Simulation summary

layered perovskite Li2La2Ti3O10; HSE06; electronic dielectric constant 4.63; refractive index n 2.15; refractive index anisotropy (Δn) 0.075; normal-incidence reflectance below the band gap 0.133; electronic contribution to the polarizability 25.5 Å³ per formula unit